| compound | symmetry | system | method | remark | result |
|---|---|---|---|---|---|
| spinel Yb₂MnSe₄ | - | V_Mn⁰, 28-site supercell | PBEsol | doubtful | density of states within about 0.4 eV of the Fermi level 2.571 states/eV per atom; spin polarisation near the Fermi level 54.86 %; net spin moment of the cell 7.018 μB |
| PtCu₆ | R3̄m, no. 166 | V_Pt⁰, 28-site supercell | r2SCAN | - | density of states within about 0.4 eV of the Fermi level 0.300 states/eV per atom |
| YPt₂Ge | Pnma, no. 62 | - | vdW-DF-cx | - | density of states within about 0.4 eV of the Fermi level 0.359 states/eV per atom |
| MgZrPdCu | F4̄3m, no. 216 | Mg_Pd⁰, 32-site supercell | LDA | - | density of states within about 0.4 eV of the Fermi level 0.641 states/eV per atom |